Computed values

Q: What does r²SCAN give for CoGaMo (#216)?
A: The elastic constant (C11) is 333 GPa, the elastic constant (C12) is 136 GPa and the elastic constant (C44) is 97.6 GPa.

Q: What does r²SCAN give for AgAlMo2O8 (C2/c)?
A: The energy above hull is 1 meV/atom, the cohesive energy is 5.50 eV/atom and the density is 4.45 g/cm³.

Q: What does r²SCAN give for ClO3SeSm (#62)?
A: The elastic constant (C44) is 15.5 GPa, the elastic constant (C55) is 34.4 GPa and the elastic constant (C66) is 4.3 GPa.

Task: estimate the r²SCAN result for Au2BiSn (#166).
Answer: interband ε2 (0.5 eV) 136, interband ε2 (0.75 eV) 48, interband ε2 (1 eV) 33, interband ε2 (1.25 eV) 28, interband ε2 (1.5 eV) 27 and interband ε2 (2 eV) 21

Task: estimate the r²SCAN result for CuIn2Pd8 (#12).
Answer: interband ε2 (3 eV) 10 and interband ε2 (5 eV) 5.6

Task: estimate the r²SCAN result for B2Ni5 (#15).
Answer: plasma frequency 3.38 eV, rms Fermi velocity 2.94 ×10⁵ m/s, resistivity times mean free path 13.3 ×10⁻¹⁶ Ω m², lowest plasma frequency 3.08 eV, highest plasma frequency 3.57 eV and resistivity times mean free path along best axis 12.2 ×10⁻¹⁶ Ω m²

Q: What does r²SCAN give for BaAg6In6 (Immm)?
A: The permittivity at 633 nm (ε1) is -20 and the permittivity at 633 nm (ε2) is 24.

Q: What does r²SCAN+U give for CaW2O6 (P1)?
A: The mean Bader charge (Ca) is 1.62 e, the mean Bader charge (W) is 2.90 e and the mean Bader charge (O) is -1.24 e.